Computed values

| formula | symmetry | case | method | remark | result |
|---|---|---|---|---|---|
| Sb$_2$Te$_2$Se | Cm | - | r2SCAN+D3(BJ) | - | enthalpy of formation -0.17 eV atom⁻¹ |
| Zn$_4$Pt$_2$La (001) surface | P4$_2$/mnm | slab thickness = 10.5 Å | PET-OMat-S (machine-learned potential) | - | surface energy σ 1.04 J m-2 |
| PdCo$_2$FeB$_4$ | P-1 | - | DFT-PBEsol | - | mean separation ⟨d⟩ between iron and its 7 closest neighbors 2.135 Å |
| monoclinic InVO4 | C2/m | Ge substituting for O (site 4 of 5), 1 in 16 | DFT-PBEsol | - | net spin magnetisation per cell 2 μ_B |
| Sn$_4$PbS$_5$ | I4 | Sn$_{S}^{0}$ (next to 1 Pb and 5 Sn), 30-atom supercell, referenced to the pure elements | TM | doubtful: it includes the strain energy of another functional's geometry | defect formation energy 1.59 eV |
| CdPbSTe (11-20) surface | R3m | slab thickness = 4.2 Å | AM05 | - | ionisation energy 5.04 eV |
| La$_3$O$_8$ | P-31m | - | DFT-PBEsol | - | crystal density 4.935 g/cm3; nearest-neighbor distance averaged over all atoms 2.342 Å; lattice parameter along the a axis 6.694 Å; unit-cell edge length c 4.723 Å; mean separation ⟨d⟩ between lanthanum and its 6 closest neighbors 2.395 Å |
| Sn2ZrF8 | C2/m | sheet, 2 layers | rVV10 | - | ionisation energy 6.59 eV |
| MoAgLiO$_4$ (100) surface | I-4 | slab thickness = 5.0 Å | PET-MAD-S 1.6 (machine-learned potential) | - | surface energy σ 0.33 J m-2 |
| CuPtIr$_4$ | Amm2 | - | DFT (LDA) | - | computed E$_g$ 0.00 eV |
| ScBi3O6 | P21/c | - | OFR2 | - | conduction-band effective mass 0.53 m0 |
| ZnMoZrHf | P4mm | - | PBEsol+DMFT | - | largest screened d-shell local moment in the paramagnetic phase 0.129 μ_B; maximum equal-time d-shell moment 1.715 μ_B; mass enhancement factor 1.046 |
| Cu$_4$Ag$_5$ | I4/mmm | Ni$_{Cu}$ (8-fold site), 25% Ni-doped | LDA (VWN) | - | density of states N(E) averaged over approximately E$_F$ ± 0.4 eV 0.427 states/eV per atom |
| orthorhombic CaGe$_2$O$_5$ | - | Fe$_{Ge}$ (6-fold site), 1 of 8 replaced | r2SCAN+rVV10 | - | ΔE$_{sub}$ 1.79 eV |
| Ir$_6$Sc$_2$B (111) surface | Fm-3m | slab thickness = 18.4 Å | DFT (LDA) | - | density of states N(E) averaged over approximately E$_F$ ± 0.2 eV 0.684 states/eV per atom |
| NbAlO$_4$ (110) surface | C2/c | slab thickness = 8.6 Å | DFT-PBEsol | - | ionisation energy 6.32 eV |
| Ti2VMo2 | R-3m | Ta substituting for Ti, 1 in 14 | optPBE-vdW | - | density of states N(E) averaged over approximately E$_F$ ± 0.4 eV 1.235 states/eV per atom |
| ScAl4N5 | I-4m2 | neutral Sc vacancy, 50-atom cell | DFT-PBEsol | - | net spin magnetisation per cell 3 μ_B; largest single-site spin moment (m$_{max}$) 0.476 μ_B |
| Pt$_4$Pd$_2$Y$_2$Si | C2/m | - | DFT-PBEsol | - | mean atomic volume 17.2 Å³/atom |
| Au$_6$Pd$_2$Hf | C2/m | - | MACE-MPA-0 (machine-learned potential) | without LO-TO splitting | top zone-centre optical mode 145 1/cm |
| Mg3Hf3Zr | P63/m | (0001) surface, 4.9 Å film | r2SCAN+SOC | - | work function φ 3.86 eV |
| W$_4$NbZr | F-43m | Fe$_{W}$, 1 of 16 replaced | DFT-r2SCAN | - | density of states N(E) averaged over approximately E$_F$ ± 0.4 eV 0.651 states/eV per atom |
| ZnNiPdBa | R3m | - | DFT-PBEsol | - | density of states N(E) averaged over approximately E$_F$ ± 0.2 eV 0.534 states/eV per atom; avg. Fermi velocity v$_F$ 5.210 10⁵ m/s; polycrystalline shear modulus in the Voigt-Reuss-Hill approximation 25.35 GPa; E$_{Hill}$ 66.46 GPa; stiffness matrix element C11 130.6 GPa; stiffness matrix element C12 47.93 GPa |
| Bi$_2$BaF$_{12}$ | P-1 | - | PBEsol+D3(BJ) | - | computed E$_g$ 2.59 eV |
| ZrMnPt2 | - | (100) film, about 8 Å thick, with Co for the outermost Mn | DFT-r2SCAN | doubtful: the cell isn't fully relaxed | magnetic moment per atom 0.76 Bohr magnetons per atom |
| Ca2AgGa6Sn | P-4m2 | neutral Ag-on-Ca antisite, 30-atom cell, from the pure elements | DFT-HSE06 | doubtful: it includes the strain energy of another functional's geometry | defect formation energy 2.60 eV |
| VTi$_3$C$_3$ | Cmcm | Ta$_{Ti}$ (site 2 of 2), 1 of 12 replaced | r2SCAN+SOC | doubtful: it includes the strain energy of another functional's geometry | ΔE$_{sub}$ 0.09 eV |
| Cu$_2$GeS$_2$Se | Imm2 | Mg$_{Cu}$, 1 of 10 replaced | DFT-r2SCAN | - | density of states N(E) averaged over approximately E$_F$ ± 0.4 eV 0.107 states/eV per atom |
| InAuSc | - | film with its surfaces parallel to the (11-20) planes, approx. thickness 9 Å, Mg instead of the outermost In | DFT-HSE06 | doubtful | density of states N(E) averaged over approximately E$_F$ ± 0.2 eV 0.759 states/eV per atom |
| Na2TiO3 | C2/c | (001) surface, 5.0 Å film | DFT-PBEsol | - | E$_{vac}$ − E$_{CBM}$ 1.21 eV |
| LaOsGe3 | I4mm | (100) surface, 17.7 Å film | rMS-RPBEl | - | density of states N(E) averaged over approximately E$_F$ ± 0.2 eV 0.408 states/eV per atom |
| PbKF$_2$Br | Cmcm | - | PET-MAD-S 1.6 (machine-learned potential) | - | enthalpy of formation -2.41 eV atom⁻¹ |